Simulation summary

1. cubic AlP, Y substitutional on Al (Y$_\text{Al}$): r2SCAN with HSE06 band edges (remark: a further charge may be stable) only stable charge 0.00 e
2. gas-phase ion-pair formation e⁻ + WCl5(SMe2) → WCl5⁻ + Me2S⁺ + e⁻: r2SCAN-D4//ωB97X-D3(BJ) (remark: not checked against measurements) thermochemical threshold energy at 0 K 6.22 eV
3. clean (0001) facet of Ru, tetrakis(dimethylamido)hafnium adsorbed on a full inhibitor layer of bis(dimethylamino)dimethylsilane (bound by SiMe2(NMe2)2 → SiC6H17N2* + ½ H2; 1.9 per nm²), less one molecule per cell,, cell footprint 1.57 nm²: transition-state theory on optB88-vdW//r2SCAN+rVV10 (remark: not checked against measurements; with estimated vibrations) Arrhenius activation energy of molecular desorption (250 °C) 1.24 eV, log10 of the rate constant of molecular desorption in s⁻¹ (150 °C) 4.3, log10 of the rate constant of molecular desorption in s⁻¹ (250 °C) 7.2, log10 of the rate constant of molecular desorption in s⁻¹ (350 °C) 9.1
4. an adlayer of CH3O on Co(0001), 0.85 nm² cell: RPBE//rev-vdW-DF2 (remark: not checked against measurements) mean formation energy per adsorbate (1.2 per nm², against CH4(g), H2O(g) and H2(g)) 1.16 eV, mean formation energy per adsorbate (2.4 per nm², against CH4(g), H2O(g) and H2(g)) 1.24 eV, mean formation energy per adsorbate (3.5 per nm², against CH4(g), H2O(g) and H2(g)) 1.27 eV, mean formation energy per adsorbate (4.7 per nm², against CH4(g), H2O(g) and H2(g)) 1.33 eV, mean formation energy per adsorbate (5.9 per nm², against CH4(g), H2O(g) and H2(g)) 1.40 eV, mean formation energy per adsorbate (7.1 per nm², against CH4(g), H2O(g) and H2(g)) 1.47 eV
5. rocksalt MgO, H substitutional on O (H$_\text{O}$), defect charge +1, concentration 1e20 cm⁻³, carrier-phonon scattering not included: PBEsol (partly with r2SCAN force constants) + T-matrix and Boltzmann transport (remark: the same calculation in r2SCAN missed its lab check on dopants that give free carriers) mean phonon-defect scattering rate from the mass change alone (2 THz) 0.032 ns⁻¹, mean phonon-defect scattering rate from the mass change alone (3 THz) 0.15 ns⁻¹, mean phonon-defect scattering rate from the mass change alone (4 THz) 0.40 ns⁻¹, mean phonon-defect scattering rate from the mass change alone (6 THz) 1.4 ns⁻¹, mean phonon-defect scattering rate from the mass change alone (8 THz) 1.6 ns⁻¹, mean phonon-defect scattering rate from the mass change alone (12 THz) 17 ns⁻¹
6. C49 HfSi$_2$, r2SCAN-relaxed structure, c < a < b: DFT (r2SCAN) mean Fermi velocity 7.15 ×10⁵ m/s
7. polar orthorhombic (Pca21) Hf0.5Zr0.5O2 with Cr on 6.25% of the cation sites and compensating vacancies on 1.56% of the O sites, stress-free, one quasi-random Hf15Zr15Cr2O63 cell, uniform polarization reversal through the tetragonal structure: r2SCAN+rVV10 (remark: not checked against measurements; the tetragonal structure is distorted) switching barrier 74.6 meV per formula unit, energy of the reversed state relative to the start, with the dopants left in place 28.9 meV per formula unit, spontaneous polarization (half the charge switched along c) 48.2 μC/cm²
8. (101)-oriented α-cristobalite SiO$_2$ with a single-silanol surface concentration of 4.9 × 10¹⁴ cm⁻², Si atom (in Cl4Si2; bonded to 3 Cl and Si) of the adsorbed product of the step O-Si(SiCl3)Cl2* + H → O-Si(SiCl3)Cl* + HCl (earlier: Si2Cl6 binds at O-H and loses Cl as HCl; SiCl3 = trichlorosilyl), coverage 0.61 × 10¹⁴ cm⁻²: HSE06 ΔSCF on r2SCAN+rVV10 geometries (remark: its lab check passed, but had no case like this; the product may have lower forms) core-level Si 2p3/2 binding energy (from the vacuum level of the adsorbate-free surface, calibrated to one measured line) 108.50 eV, core-level Si 2p3/2 binding-energy shift (relative to the substrate's own line) -0.19 eV
9. gaseous ReO2F3⁺, doublet, cation of: trifluorodioxorhenium: ωB97X-D3(BJ) lowest Hirshfeld spin population on one O atom -0.03, highest Hirshfeld spin population on one O atom 0.90, lowest Hirshfeld spin population on one F atom -0.01, highest Hirshfeld spin population on one F atom 0.08
10. amorphous multicomponent oxide with In, Ga and Zn cations in a mole ratio of 1:3:2, O atom (bonded to 2 Ga and 1 Zn; 2.50 Å from the defect) at interstitial H (charge -1; as H on metal; nearest metals Ga at 1.6 Å, Zn at 1.8 Å, Ga at 3.0 Å, Ga at 3.3 Å and Zn at 3.4 Å): DFT (r2SCAN) (remark: not checked against measurements; a learned potential made the glass; usually not the lowest form at this charge; without the cell's charged background, about 0.2 eV higher per unit of positive charge; with the core hole its sign may differ) initial-state O 1s binding-energy shift (relative to its element's mean in the defect-free film) -0.35 eV, initial-state O 1s binding-energy shift (relative to the same atom without the defect) -0.41 eV
11. beta-Si$_3$N$_4$ (P6$_3$/m), Ge substitutional on Si neighboring a C substitutional on Si (Ge$_\text{Si}$–C$_\text{Si}$), charge +1, C1 symmetry, local vibrational mode: the highest of 2: DFT (r2SCAN) harmonic wavenumber 1276 cm-1, harmonic wavenumber (¹³C in place of ¹²C at the defect's C) 1245 cm-1, harmonic wavenumber (¹⁵N in place of ¹⁴N at an N 1.38 Å from the defect's C) 1269 cm-1
12. the gas-phase reaction BCpCl2 → BCl2 + Cp: ωB97M(2)//PBE0-D3(BJ) (remark: not checked against measurements) bond dissociation enthalpy at 298 K 366.4 kJ/mol
13. reaction [Y(H$_2$O)$_8$]³⁺ + C$_4$H$_4$O$_6$²⁻ ⇌ [Y(C$_4$H$_4$O$_6$)(H$_2$O)$_5$]⁺ + 3 H$_2$O in aqueous solution, ligand, in any protonation state: L-tartrate: PBE0-D3(BJ)/SMD//B3LYP-D4 with 12 explicit outer waters (remark: the same calculation in ωB97M-V/SMD missed its lab check; the method's mean absolute error on like measurements is 2.2 log units) log10 of the binding constant at 25 °C 11.2
14. InGaZnO$_4$ quenched into the amorphous state at 270 K ps⁻¹, In atom (bonded to 5 O and 1 H; to 6 O without the defect; 2.30 Å from the defect) at an O vacancy holding one H (charge +1; as H on metal; the missing O was bonded to 2 In, 1 Ga and 1 Zn; nearest metals Ga at 1.8 Å, In at 2.2 Å, In at 2.3 Å, Zn at 2.4 Å and In at 3.6 Å): LAK on r2SCAN geometries (remark: such values missed their lab check, which had only other elements; a learned potential made the glass) quadrupole coupling C_Q of ¹¹⁵In 211 MHz
15. a layer of atomic N on the Si-terminated tetragonal MoSi2(112) surface, 4.8 N atoms/nm²: BEEF-vdW on rescaled rev-vdW-DF2 geometries (remark: the same calculation in rev-vdW-DF2 missed its lab check on pure metals) mean adsorption energy per N atom (N taken from gaseous NH3 minus 3/2 H2, negative if exothermic) 0.09 eV
16. α-AlF3(01-12) at its fivefold site, ligand transfer F* + AlCl3 → Cl* + AlFCl2, which hands Cl to a top Al atom (originally bonded to 5 F), 1.92 nm² cell: r2SCAN+rVV10 (remark: not checked against measurements; the ligand ends on another atom) reaction energy (from the separated reactants to the separated products) 0.12 eV